DFT results

the reaction CH2CO* → CH2* + CO* on Rh(100) was studied in rev-vdW-DF2 (remark: not checked against measurements), where its reaction energy (each species adsorbed separately) equals -0.41 eV.
Within optB88-vdW//rev-vdW-DF2, CH2CH(CH2)O* dissociation to CH2CHCH2* + O* at the (100) surface of iridium (remark: not checked against measurements) is found to have a reaction energy (each species adsorbed separately) of -0.25 eV.